Calculated properties

DFT (PBEsol) predicts that NaKTe (space group F-43m, no. 216) (remark: without LO-TO splitting) has a highest zone-center phonon frequency of 135 cm-1.
DFT-LDA predicts that AgCuCdSiSe4 (space group I-4, no. 82) (remark: doubtful: the gap is so narrow that the bands may be inverted) has a mean electron effective mass of 0.04 m_e.
DFT-LDA predicts that NiAuSn (space group I4/mmm) (+1.5% uniaxial strain along [100]) has a volume of 16.7 Å³/atom.
HSE06 hybrid DFT predicts that Li2MgC2O6 (space group R-3m, no. 166) has a calculated band gap of 5.32 eV.